the V-Ni-Zn compound VNi4Zn3 in P4/mmm was studied in r2SCAN meta-GGA, where its V 3d PDOS per atom integrated over occupied states equals 4.0, its DOS-weighted average of E − EF over occupied V 3d states equals -2.00 eV, its Ni 3d PDOS per atom integrated over occupied states equals 9.0, its DOS-weighted average of E − EF over occupied Ni 3d states equals -1.97 eV, its Zn 3d PDOS per atom integrated over occupied states equals 10 and its DOS-weighted average of E − EF over occupied Zn 3d states equals -7.50 eV.

Within r2SCAN meta-GGA, the scandium molybdenum zinc carbide Sc4Mo2Zn3C3 in C2/c is found to have a C 2p PDOS per atom integrated over occupied states of 3.3 and a DOS-weighted average of E − EF over occupied C 2p states of -3.47 eV.

Within r2SCAN meta-GGA, the zinc beryllium sulfide ZnBeS2 in Pna2_1 is found to have a Zn 3d PDOS per atom integrated over occupied states of 10, a VBM-referenced center of mass of the occupied Zn 3d partial DOS of -6.08 eV, a S 3p PDOS per atom integrated over occupied states of 4.9 and a VBM-referenced center of mass of the occupied S 3p partial DOS of -2.65 eV.

Within r²SCAN+rVV10, the thallium barium tin sulfide Tl2BaSn2S4 in C2/m is found to have a Tl 6s PDOS per atom integrated over occupied states of 1.8, a VBM-referenced center of mass of the occupied Tl 6s partial DOS of -5.48 eV, a Tl 6p PDOS per atom integrated over occupied states of 1.1, a Ba 5p PDOS per atom integrated over occupied states of 6.0, a VBM-referenced center of mass of the occupied Ba 5p partial DOS of -13.30 eV and a Sn 5s PDOS per atom integrated over occupied states of 1.5.

the Rh-Pt-Zn compound Rh2PtZn4 in I4/mmm was studied in r2SCAN meta-GGA, where its Rh 4d PDOS per atom integrated over occupied states equals 8.8, its DOS-weighted average of E − EF over occupied Rh 4d states equals -2.12 eV, its Pt 5d PDOS per atom integrated over occupied states equals 9.3, its DOS-weighted average of E − EF over occupied Pt 5d states equals -3.56 eV, its Zn 3d PDOS per atom integrated over occupied states equals 10 and its DOS-weighted average of E − EF over occupied Zn 3d states equals -7.07 eV.

Within r²SCAN+U, NaAlVCl6 in P-31c is found to have an Al 3p PDOS per atom integrated over occupied states of 1.5, a V 3d PDOS per atom integrated over occupied states of 3.6, a VBM-referenced center of mass of the occupied V 3d partial DOS of -0.81 eV, a Cl 3p PDOS per atom integrated over occupied states of 5.5 and a VBM-referenced center of mass of the occupied Cl 3p partial DOS of -3.69 eV.

Within r2SCAN meta-GGA, the Ca-Sn compound CaSn3 in P4mm is found to have a Sn 5s PDOS per atom integrated over occupied states of 1.7, a DOS-weighted average of E − EF over occupied Sn 5s states of -6.96 eV, a Sn 5p PDOS per atom integrated over occupied states of 2.7 and a DOS-weighted average of E − EF over occupied Sn 5p states of -2.95 eV.

B2 IrY was studied in r2SCAN meta-GGA, where its Y 4d PDOS per atom integrated over occupied states equals 2.1, its DOS-weighted average of E − EF over occupied Y 4d states equals -2.95 eV, its Ir 5d PDOS per atom integrated over occupied states equals 8.1 and its DOS-weighted average of E − EF over occupied Ir 5d states equals -2.63 eV.

the nickel gallium arsenide Ni12Ga3As in P4/mmm was studied in r2SCAN meta-GGA, where its Ni 3d PDOS per atom integrated over occupied states equals 8.8, its DOS-weighted average of E − EF over occupied Ni 3d states equals -2.03 eV, its Ga 4s PDOS per atom integrated over occupied states equals 1.3, its DOS-weighted average of E − EF over occupied Ga 4s states equals -7.45 eV, its Ga 4p PDOS per atom integrated over occupied states equals 2.5 and its DOS-weighted average of E − EF over occupied Ga 4p states equals -4.39 eV.

B2TeO5 in C2/c was studied in r²SCAN+rVV10, where its B 2p PDOS per atom integrated over occupied states equals 1.1, its VBM-referenced center of mass of the occupied B 2p partial DOS equals -4.81 eV, its Te 5s PDOS per atom integrated over occupied states equals 1.5, its VBM-referenced center of mass of the occupied Te 5s partial DOS equals -8.23 eV, its Te 5p PDOS per atom integrated over occupied states equals 1.8 and its VBM-referenced center of mass of the occupied Te 5p partial DOS equals -4.58 eV.

Within r²SCAN+rVV10, Y6Si2BiSe3 in C2/m is found to have an Y 4d PDOS per atom integrated over occupied states of 2.0, a DOS-weighted average of E − EF over occupied Y 4d states of -2.99 eV, a Si 3p PDOS per atom integrated over occupied states of 3.3, a DOS-weighted average of E − EF over occupied Si 3p states of -1.74 eV, a Bi 6s PDOS per atom integrated over occupied states of 1.5 and a DOS-weighted average of E − EF over occupied Bi 6s states of -11.28 eV.

the cesium carbide CsC10 in Im-3 was studied in r2SCAN meta-GGA, where its Cs 5p PDOS per atom integrated over occupied states equals 6.0, its VBM-referenced center of mass of the occupied Cs 5p partial DOS equals -9.92 eV, its C 2p PDOS per atom integrated over occupied states equals 2.9 and its VBM-referenced center of mass of the occupied C 2p partial DOS equals -6.81 eV.

the potassium thorium molybdenum oxide K2ThMo3O12 in C2/c was studied in r2SCAN meta-GGA, where its Mo 4d PDOS per atom integrated over occupied states equals 3.4, its VBM-referenced center of mass of the occupied Mo 4d partial DOS equals -4.17 eV, its O 2p PDOS per atom integrated over occupied states equals 4.7 and its VBM-referenced center of mass of the occupied O 2p partial DOS equals -2.47 eV.

Within r2SCAN meta-GGA, the copper cobalt palladium selenide Cu2Co3PdSe8 in R3m is found to have a Cu 3d PDOS per atom integrated over occupied states of 9.6, a DOS-weighted average of E − EF over occupied Cu 3d states of -3.12 eV, a Co 3d PDOS per atom integrated over occupied states of 7.7, a DOS-weighted average of E − EF over occupied Co 3d states of -1.86 eV, a Pd 4d PDOS per atom integrated over occupied states of 9.1 and a DOS-weighted average of E − EF over occupied Pd 4d states of -2.98 eV.

Within r2SCAN meta-GGA, the vanadium chromium silicide V3Cr3Si2 in Pmm2 is found to have a V 3d PDOS per atom integrated over occupied states of 4.0, a DOS-weighted average of E − EF over occupied V 3d states of -1.95 eV, a Cr 3d PDOS per atom integrated over occupied states of 5.3, a DOS-weighted average of E − EF over occupied Cr 3d states of -2.06 eV, a Si 3p PDOS per atom integrated over occupied states of 3.1 and a DOS-weighted average of E − EF over occupied Si 3p states of -3.98 eV.

the cobalt indium oxide Co4InO8 in Cm was studied in r²SCAN+U, where its Co 3d PDOS per atom integrated over occupied states equals 7.1, its VBM-referenced center of mass of the occupied Co 3d partial DOS equals -2.38 eV, its In 5s PDOS per atom integrated over occupied states equals 0.5, its VBM-referenced center of mass of the occupied In 5s partial DOS equals -5.49 eV, its In 5p PDOS per atom integrated over occupied states equals 0.7 and its VBM-referenced center of mass of the occupied In 5p partial DOS equals -4.36 eV.